TaWO4 (100) surface (space group Pmn21), 4.1-Å-thick slab | DFT-LDA | electronic DOS in a window of about ±0.2 eV centered on the Fermi energy: 0.251 states/eV per atom
NbCu2Zn3 (110) surface (space group P4/mmm), 6.0-Å-thick slab | HSE06 hybrid DFT (remark: doubtful) | electronic DOS in a window of about ±0.2 eV centered on the Fermi energy: 0.567 states/eV per atom
AgSn4 (space group P4/nbm) | SOGGA (remark: doubtful) | electronic DOS in a window of about ±0.2 eV centered on the Fermi energy: 0.408 states/eV per atom
FeSb2 (space group Pnnm), (001) surface, 7.8 Å film | r2SCAN meta-GGA (remark: doubtful: the average over energy may be far from the value at the Fermi level itself, and can even change the other way) | electronic DOS in a window of about ±0.2 eV centered on the Fermi energy: 0.700 states/eV per atom
Fe2Pt2Pd5 (space group C2/m) | HISS | electronic DOS in a window of about ±0.2 eV centered on the Fermi energy: 0.369 states/eV per atom | spin polarization near the Fermi level: -45.75 % | max. atomic spin moment ms: 3.772 μB
YCuPb (space group P63mc) | r2SCAN+rVV10 | electronic DOS in a window of about ±0.2 eV centered on the Fermi energy: 0.144 states/eV per atom
ScPd2AgGa2 (11-20) surface (space group P-3m1), 8.8-Å-thick slab | OFR2 | electronic DOS in a window of about ±0.2 eV centered on the Fermi energy: 0.478 states/eV per atom
CoPt4Pd (space group P4/mmm) | r2SCAN meta-GGA | electronic DOS in a window of about ±0.2 eV centered on the Fermi energy: 1.111 states/eV per atom | spin polarization near the Fermi level: -38.02 % | max. atomic spin moment ms: 2.230 μB